r2SCAN+rVV10 gives LaCsF4 [#99] a calculated band gap of 6.29 eV. HSE06 predicts that CuBa2SbTe [#194] has a calculated band gap of 0.85 eV. HSE06 gives Ag2TlCsSe2 [#99] a calculated band gap of 1.52 eV. r2SCAN predicts that Al3Co4Nb6 [#12] has a calculated band gap of 0.00 eV. HSE06 gives PON [#24] a calculated band gap of 6.69 eV. HSE06 predicts that double perovskite InBiCs2Br6 [#225] has a calculated band gap of 0.78 eV. PBE predicts that BaLi2Te2 [#164] has a calculated band gap of 2.16 eV. r2SCAN+D4 gives SbBrCl4 [#59] a calculated band gap of 1.99 eV. r2SCANh gives WBeN2 [#61] a calculated band gap of 1.97 eV. r2SCAN gives Mo3K2S13 [#8] a calculated band gap of 1.49 eV. In experiments on CuSbS2 (Pnma), the band gap is 1.5 eV (direct, p-type). HSE06 gives chalcostibite CuSbS2 [Pnma] a calculated band gap of 1.62 eV. HSE06 gives SnCdCu2Te4 [#31] a calculated band gap of 0.76 eV. r2SCAN predicts that Ge [#216] has a calculated band gap of 0.00 eV. HSE06 gives PaBiO4 [#141] a calculated band gap of 3.44 eV. r2SCAN predicts that K4MnOF4 [P21/m] has a calculated band gap of 1.17 eV. In experiments on KClO4 (Pnma), the band gap is 6.0 eV (approximate value). HSE06 gives orthorhombic KClO4 a calculated band gap of 8.15 eV.